DFT results

Crystal & Space group & System & Functional & Remark & Result \\
\hline
HfZrTi2Se8 & Pmm2 & - & DFT-r2SCAN & doubtful: the average over energy may be far from the value at the Fermi level itself, and can even change the other way & density of states within about 0.4 eV of the Fermi level 0.246 states/eV per atom \\
Na2Ti3Cl8 & R-3m & - & DFT (LDA) & - & density of states within about 0.4 eV of the Fermi level 0.707 states/eV per atom; spin polarisation near the Fermi level 69.15 %; largest spin moment on one atom 1.556 μB \\
TaNbN2 & P-6 & +0.75% shear, axes [11-20] and [1-100] & DFT-PBEsol & - & density of states within about 0.4 eV of the Fermi level 0.128 states/eV per atom; energy relative to the unstrained cell 0.309 meV/atom; shear stress 1.182 GPa \\
Mo & I4/mmm & - & DFT-PBE & - & density of states within about 0.4 eV of the Fermi level 0.931 states/eV per atom \\
Sn2Si6C5Ge3 & P3m1 & +1.5% shear, axes [1-100] and [0001] & vdW-DF-cx & - & density of states within about 0.4 eV of the Fermi level 0.164 states/eV per atom \\
HfMoN2 & P4/mmm & - & DFT-PBEsol & - & density of states within about 0.4 eV of the Fermi level 0.562 states/eV per atom \\
MgCuAl4O8 & F-43m & - & DFT-PBE & doubtful & density of states within about 0.4 eV of the Fermi level 0.238 states/eV per atom; spin polarisation near the Fermi level -79.86 % \\
WTiMo2Te8 & Pm & ε_biax = +3% in the (010) plane & PBE+D3(BJ) & - & density of states within about 0.4 eV of the Fermi level 0.473 states/eV per atom; energy relative to the unstrained cell 12.76 meV/atom; mean in-plane stress, positive in tension 2.690 GPa \\